With PBE, we obtain for ordered Ge₀.₂Si₀.₈ (space group Cm) (-1% (100) biaxial strain) a volume of 20.8 Å³/atom.
With PBEsol, we obtain for rocksalt ScSb (space group Fm3̄m) a density of states within about 0.2 eV of the Fermi level of 0.186 states/eV per atom and a mean Fermi velocity of 6.526 10⁵ m/s.
With PET-MAD-S 1.6 (machine-learned potential), we obtain for ZrNb₂N₃ (space group Immm) (-2% (001) biaxial strain) a volume of 11.1 Å³/atom.
With PET-OMat-S (machine-learned potential), we obtain for Mn₂CoCuSb₂ (space group R3m) a volume of 17.6 Å³/atom.
Calculations on NbW₃Se₈ (space group Imm2) (-2% (010) biaxial strain) with GFN1-xTB (tight binding) yield a density of states within about 0.4 eV of the Fermi level of 0.318 states/eV per atom, an energy relative to the unstrained cell of 8.453 meV/atom and a mean in-plane stress, positive in tension of -3.696 GPa.
With PBEsol, we obtain for PtPd₃Si₄ (space group P4mm) a volume of 14.2 Å³/atom.
Calculations on ZrSi₅C₃Ge₃ (space group Pm) (16 GPa) with revPBE yield a density of states within about 0.4 eV of the Fermi level of 0.250 states/eV per atom.
With r²SCAN, we obtain for ordered Ge₀.₅Si₀.₅O₂ (space group Imm2) (5 GPa) a lattice constant a of 5.386 Å, a lattice constant b of 7.967 Å, a lattice constant c of 9.151 Å, a density of 2.786 g/cm³, a mean distance to the nearest neighbour of 1.623 Å and a shortest distance from Ge to its first shell of neighbours of 1.706 Å.
Calculations on ordered NbAs₀.₅P₀.₅ (space group Imm2) with rSCAN (remark: doubtful: it includes the strain energy of another functional's geometry) yield a formation energy of -0.96 eV/atom.
With PBEsol, we obtain for ordered InGa₀.₅Al₀.₅O₃ (space group Cm) (+3% (001) biaxial strain) a lattice constant a of 12.50 Å, a lattice constant b of 3.221 Å, a lattice constant c of 6.262 Å, a density of 5.814 g/cm³, a mean distance to the nearest neighbour of 1.953 Å and a shortest distance from In to its first shell of neighbours of 2.005 Å.
With RPBE, we obtain for ordered K₀.₅Na₀.₅TaS₃ (space group P4/mmm) (remark: without LO-TO splitting) a highest zone-center phonon of 412 cm-1.
With PBE, we obtain for NaReO₄ (space group I4₁/a) a formation energy of -1.86 eV/atom. In experiments on it, the formation enthalpy is -249.4 kcal/mol (298 K).
With PBE, we obtain for ReFe₂Si (space group Fm3̄m) (fixed MnFe₂Si cell) a density of states within about 0.2 eV of the Fermi level of 0.664 states/eV per atom, a mean Fermi velocity of 3.184 10⁵ m/s, a spin polarisation near the Fermi level of 64.69 % and a largest spin moment on one atom of 1.163 μB.
With PBE, we obtain for orthorhombic MgSiO₃ perovskite (remark: doubtful: it includes the strain energy of another functional's geometry) an energy relative to the C2/m structure of -32.18 meV/atom.
Calculations on δ-WN (space group P6̄m2) (-3% (0001) biaxial strain) with PBEsol yield a lattice constant a of 2.762 Å, a lattice constant c of 2.946 Å, a density of 16.88 g/cm³, a mean distance to the nearest neighbour of 2.171 Å, a shortest distance from N to its first shell of neighbours of 2.171 Å and a longest distance from N to its first shell of neighbours of 2.171 Å. In experiments on WN (hexagonal, WC type (Bh), P-6m2), a = 2.893, c = 2.826 Å (possibly oxygen-containing). In experiments on unstrained WN (hexagonal, P-6m2), the density is 15940 kg/m³.
Calculations on Fe3HgC (space group Pm-3m) with PBE yield a volume of 12.1 Å³/atom.